First-principles data

| crystal | symmetry | method | remark | maximum zone-center phonon frequency (no LO-TO splitting) [cm⁻¹] |
|---|---|---|---|---|
| BaAs2P | C2/m | DFT-PBEsol | without LO-TO splitting | 421 |
| CaPtP | P213 | DFT-PBEsol | without LO-TO splitting | 389 |
| ZrTl2Br6 | R-3 | rVV10 | without LO-TO splitting | 214 |
| Al5AuPtSr | Imm2 | PET-OMAD-S (machine-learned potential) | without LO-TO splitting | 429 |
| Ga6FeY2 | Fm-3m | PET-OMat-S (machine-learned potential) | without LO-TO splitting | 247 |
| NiCoFe3 | R3m | DFT-PBEsol | not the ground state; without LO-TO splitting | 319 |
| Ti2AlKO6 | C2/c | MACE-MPA-0 (machine-learned potential) | without LO-TO splitting | 898 |
| Zn4HgTe5 | I-4m2 | DFT-PBEsol | without LO-TO splitting | 194 |
| VTiGe | I4/mmm | DFT-PBEsol | without LO-TO splitting | 326 |
| ScHfCo2 | P4/mmm | PET-OMat-S (machine-learned potential) | without LO-TO splitting | 257 |
| ZrMgSb | P4/nmm | SOGGA | without LO-TO splitting | 258 |
| AlScGe | I4/mmm | PET-OMat-S (machine-learned potential) | without LO-TO splitting | 304 |
| InSrP | Pnma | PET-MAD-S 1.6 (machine-learned potential) | without LO-TO splitting | 319 |
| AlCu2Ni3 | P-3m1 | EAM (force field) | without LO-TO splitting | 339 |
| SrSbS2I | P2_1/m | SevenNet-0 (machine-learned potential) | without LO-TO splitting | 317 |
| GaBiTeO6 | P312 | DFT-PBEsol | without LO-TO splitting | 676 |
| Co2IrTi3 | P-3m1 | DFT-PBEsol | without LO-TO splitting | 283 |
| NbRb2O3F | I4mm | DFT-PBEsol | without LO-TO splitting | 781 |
| RuGeSi | P4/nmm | DFT-PBEsol | without LO-TO splitting | 451 |
| Al2PAs | Pca2_1 | PET-OMat-S (machine-learned potential) | without LO-TO splitting | 407 |
| YHf5N6 | C2/m | PET-OMat-S (machine-learned potential) | without LO-TO splitting | 528 |
| Sn6MgBa2 | P-3m1 | MACE-MPA-0 (machine-learned potential) | without LO-TO splitting | 170 |
| Ir3Sc4 | R-3m | DFT-PBEsol | without LO-TO splitting | 279 |
| HfPTe | Immm | MACE-MPA-0 (machine-learned potential) | without LO-TO splitting | 332 |